{"formula": "methylated amorphous SiO2 with 2.8 Si-CH3/nm² and 1.4 OH/nm² (model of SiOCH)", "case": "reaction O-H* + RuCpEt(CO)2 → O-Ru(C5H5)(CO)2* + C2H6 (RuCpEt(CO)2 = dicarbonyl(cyclopentadienyl)(ethyl)ruthenium) at a full inhibitor layer of (dimethylamino)trimethylsilane (bound by SiMe3(NMe2) + H* → SiC3H9* + C2H7N; 0.7 per nm²), lateral cell area: 1.45 nm²", "xc": "optB88-vdW//r2SCAN+rVV10", "remark": "not checked against measurements; a higher saddle may lie on the way; an unconfirmed saddle; one patch of a glass that a learned potential made; the slab may have a lower form", "apparent activation energy relative to the separated reactants [eV]": 1.93, "energy barrier with respect to the adsorbed state [eV]": 2.77, "inhibitor-induced shift in transition-state energy (inhibited minus uninhibited surface, each at its best site) [eV]": 1.35}
{"formula": "clean Ru(0001)", "case": "reaction [C5H14NSi]* + Hf(OtBu)4 → OtBu* + [C5H14NSi]Hf(OtBu)3* (Hf(OtBu)4 = tetrakis(tert-butoxo)hafnium) at a full inhibitor layer of (dimethylamino)trimethylsilane (bound by SiMe3(NMe2) → SiC5H14N* + ½ H2; 1.9 per nm²), less one molecule per cell,, lateral cell area: 1.57 nm²", "xc": "optB88-vdW//r2SCAN+rVV10", "remark": "not checked against measurements; from a constrained structure, not a true saddle", "apparent activation energy relative to the separated reactants [eV]": 1.43, "energy barrier with respect to the adsorbed state [eV]": 2.93}
{"formula": "amorphous Al2O3 with 7.2 OH per nm²", "case": "reaction O-H* + MoO2Cl2 → O-MoO2Cl* + HCl at a full inhibitor layer of HCOOH (bound by HCOOH + OH* → CHO2* + H2O; 4.5 per nm²), 1.11 nm² cell", "xc": "rev-vdW-DF2//r2SCAN+rVV10", "remark": "not checked against measurements; an unconfirmed saddle; one patch of a glass that a learned potential made; the slab has a lower form", "apparent activation energy relative to the separated reactants [eV]": 0.98, "energy barrier with respect to the adsorbed state [eV]": 1.81}
{"formula": "amorphous HfO2 with 6.7 OH per nm²", "case": "reaction Hf(NEtMe)4 → HfC12H32N4(H)* (in which the surface's O-H bond parts, with what it took from the surface in brackets; Hf(NEtMe)4 = tetrakis(ethylmethylamido)hafnium) at a full inhibitor layer of butylphosphonic acid (bound by BuPO3H2 + OH* → PC4H10O3* + H2O; 3.3 per nm²), less one molecule per cell,, 1.19 nm² cell", "xc": "HSE06-D3(BJ)//r2SCAN+rVV10", "remark": "not checked against measurements; from a constrained structure, not a true saddle; one patch of a glass that a learned potential made", "apparent activation energy relative to the separated reactants [eV]": -1.33, "inhibitor-induced shift in transition-state energy (inhibited minus uninhibited surface, each at its best site) [eV]": 0.42}
{"formula": "amorphous Si3N4 film surface with NH2 and NH site densities of 4.3 and 4.3 nm⁻², respectively", "case": "reaction Ru(tmm)(CO)3 → Ru(tmm)(CO)2* + CO (Ru(tmm)(CO)3 = tricarbonyl(trimethylenemethane)ruthenium) at a full inhibitor layer of acetic acid (bound by AcOH + NH2* → C2H3O2* + NH3; 4.3 per nm²), lateral cell area: 1.16 nm²", "xc": "ωB97M-V//r2SCAN+rVV10", "remark": "not checked against measurements; a spectator ligand has slipped on or left its metal; from a constrained structure, not a true saddle; its edge-sharing tetrahedra may be unusually reactive; one patch of a glass that a learned potential made; the constraint may raise the top; the slab has a lower form; the true top may be higher", "apparent activation energy relative to the separated reactants [eV]": 1.42, "energy barrier with respect to the adsorbed state [eV]": 2.15, "inhibitor-induced shift in transition-state energy (inhibited minus uninhibited surface, each at its best site) [eV]": 0.57}
{"formula": "clean W(110)", "case": "reaction [CH2O]* + HfCp2Me2 → Me* + [CH2O]Hf(C5H5)2Me* (HfCp2Me2 = bis(cyclopentadienyl)dimethylhafnium) at a full inhibitor layer of trimethoxy(propyl)silane (bound by Si(nPr)(OMe)3 → SiC5H13O2* + CH2O* + ½ H2; 2.0 per nm²), lateral cell area: 1.48 nm²", "xc": "optB88-vdW//r2SCAN+rVV10", "remark": "not checked against measurements; an unconfirmed saddle", "apparent activation energy relative to the separated reactants [eV]": 0.78, "energy barrier with respect to the adsorbed state [eV]": 1.80}